Calculated properties

- aqueous [Ir(C3H4N2)(OH)(H2O)4]²⁺, octahedral, singlet, ligand bound by 1 ring N, protonated at ring N; ligand, in any protonation state: pyrazole: ωB97M-V/SMD//B3LYP-D4 with no outer waters intrinsic atomic orbital charge on Ir 1.32 e, intrinsic atomic orbital charge on the pyrazole ligand 0.31 e, mean intrinsic atomic orbital charge per water ligand 0.23 e, intrinsic atomic orbital charge on the hydroxide ligand -0.54 e, intrinsic atomic orbital charge on the most positive H 0.452 e